Calculated properties

H6 La1 O6 Y1 [No. 174], neutral oxygen self-interstitial, simulation box of 28 atoms / DFT (r2SCAN) / maximum atomic displacement in the host lattice: 1.026 angstrom
Lu1 Te2 [No. 129], neutral lutetium self-interstitial, simulation box of 24 atoms / DFT-PBEsol / maximum atomic displacement in the host lattice: 0.735 angstrom
CFTSe (Cu2FeSnSe4) [No. 121], neutral carbon in an interstitial position, simulation box of 32 atoms / DFT (r2SCAN) / maximum atomic displacement in the host lattice: 0.963 angstrom
TaW2Mo2C5 [P3m1], neutral H interstitial, 40-atom cell / DFT (r2SCAN) / maximum atomic displacement in the host lattice: 0.041 angstrom
ordered InTe0.125S0.125Se0.75 [No. 8], neutral tellurium self-interstitial, simulation box of 32 atoms / PBE+D3(BJ) / maximum atomic displacement in the host lattice: 1.246 angstrom
Nb1 S4 Sn1 [No. 10], neutral sulfur self-interstitial, simulation box of 24 atoms / PBE+D3(BJ) / maximum atomic displacement in the host lattice: 1.004 angstrom
Ca6N2SbAs [Fm-3m], neutral Ca interstitial, 30-atom cell / DFT-PBE / maximum atomic displacement in the host lattice: 1.224 angstrom
B2 Ta1 Zr1 [No. 166], neutral tantalum self-interstitial, simulation box of 28 atoms / DFT-PBE / maximum atomic displacement in the host lattice: 1.753 angstrom
eta-Hf3N2 [R-3m], neutral C interstitial, 35-atom cell / DFT-PBE / maximum atomic displacement in the host lattice: 0.093 angstrom
B6 Ta2 V1 [No. 166], neutral boron self-interstitial, simulation box of 36 atoms / DFT (r2SCAN) / maximum atomic displacement in the host lattice: 0.759 angstrom
copper(II) oxide (CuO) [No. 131], neutral oxygen self-interstitial, simulation box of 32 atoms / DFT-PBEsol / maximum atomic displacement in the host lattice: 0.689 angstrom
Ge2 N4 Si1 [No. 160], neutral oxygen in an interstitial position, simulation box of 28 atoms / DFT-PBEsol / maximum atomic displacement in the host lattice: 0.488 angstrom
platinum monosulfide (PtS) [No. 131], neutral copper in an interstitial position, biaxially strained by -1% in the (001) plane, cell of 32 atoms / DFT-PBEsol / maximum atomic displacement in the host lattice: 0.204 angstrom
ordered W0.5Mo0.5Se2 [No. 187], neutral hydrogen in an interstitial position, simulation box of 24 atoms / rev-vdW-DF2 / maximum atomic displacement in the host lattice: 0.084 angstrom
Cr3Si-type trimolybdenum silicide, neutral nitrogen in an interstitial position, simulation box of 32 atoms / DFT (LDA) / maximum atomic displacement in the host lattice: 0.399 angstrom
ordered AlP0.75As0.25 [No. 8], neutral arsenic self-interstitial, simulation box of 48 atoms / DFT (r2SCAN) / maximum atomic displacement in the host lattice: 1.008 angstrom